formula  system  theory  remark  stable charge with the Fermi level at the VBM of Si [e]  stable charge with the Fermi level at the CBM of Si [e]
an N vacancy near the interface of Si3N4 on Si(111)  5.4 Å into the amorphous Si3N4 from interface 1, at a site bonded to 3 Si  HSE06  one site in one model; shallow levels aren't counted; the defect moves or rebonds away from this site  1  -1
O dangling bond (backed by one Si) with added F near the interface of SiO2 on Si(001)  in the amorphous SiO2, 4.0 Å away from interface 1  HISS  one site in one model; shallow levels aren't counted; a lower structure may be missing; the passivant doesn't stay bonded at the defect; the defect moves or rebonds away from this site  -1  -2
Pt_Si–H complex near the Si(001)/Si4O5N2 interface  distance from interface 1 into the Si: 3.4 Å  HSE06  one site in one model; shallow levels aren't counted  1  -1
a Si vacancy near the interface of Si2N2O on Si(001)  3.5 Å into the Si from interface 1, at a site bonded to 4 Si  TASK  one site in one model; shallow levels aren't counted; a nearby site is lower; a lower state of another sort isn't counted; a broken-symmetry spin state  0.00  -2
silicon monovacancy near the interface of Al2O3 with the (001) face of silicon  1.8 Å into the Si from interface 2, the lower (001) face of Si against Al2O3, at a site bonded to 4 Si  HSE06  one site in one model; shallow levels aren't counted; a nearby site is lower; a lower state of another sort isn't counted; the defect moves or rebonds away from this site; includes a wider rearrangement of the stack; the carrier is trapped on other atoms nearby  0.00  -1
silicon monovacancy near the interface of HfSiO4 with the (001) face of silicon  at a depth of 8.6 Å in the Si from interface 1, between its upper (001) surface and HfSiO4, site bound to 4 Si  HSE06  one site in one model; shallow levels aren't counted; the defect moves or rebonds away from this site  1  -2
an O vacancy near the interface of ZrO2/SiO2 on Si(001)  2.7 Å into the amorphous SiO2 from interface 3, the second interface of SiO2 with ZrO2, at a site bonded to 1 Si + 1 Zr  r2SCAN  one site in one model; shallow levels aren't counted; includes a wider rearrangement of the stack  2  0.00
a Si vacancy near the interface of HfO2 on Si(001)  3.1 Å into the Si from interface 1, the upper (001) face of Si against HfO2  TASK  one site in one model; shallow levels aren't counted; includes a wider rearrangement of the stack; the carrier is trapped on other atoms nearby; its rebonding leaves an atom further out short of a bond  2  -2